First-principles data

According to HSE06 on r²SCAN geometries, As-site C at a perfect 60° dislocation with As core in GaAs (gallium arsenide) (No. 216) (Burgers vector 1/2⟨110⟩, line along ⟨110⟩, glide plane (111), core structure: glide set, with a 5/7 ring and a single period, one defect per 16.0 Å of line) (remark: not checked against measurements; includes the potential of a charged line, which depends on the cell) has a core-site defect level (+1/-1) above bulk E_v of 0.63 eV.

According to r²SCAN, interstitial magnesium atom at a pure-edge Lomer dislocation in Si (silicon) (No. 227) (Burgers vector 1/2⟨110⟩, line along ⟨110⟩, glide plane (001), core structure: 5/7 ring, one defect per 15.4 Å of line) (remark: not checked against measurements; the crystal between the cell's cores is strongly sheared) has a core-site defect level (+1/0) above bulk E_v of 0.40 eV and a charge transition level ε(+2/+1) in the bulk, relative to the VBM of 0.58 eV.

According to HSE06 on r²SCAN geometries, Ni interstitial at the Si-core 90° basal Shockley partial dislocation in SiC (silicon carbide) (No. 186) (4H polytype, Burgers vector 1/3⟨1-100⟩, line along ⟨11-20⟩, glide plane (0001), core structure: glide set, with the double-period reconstruction, one defect per 12.3 Å of line) (remark: not checked against measurements) has a charge transition level ε(+2/+1) in the bulk, relative to the VBM of 0.38 eV and a charge transition level ε(+1/0) in the bulk, relative to the VBM of 0.70 eV.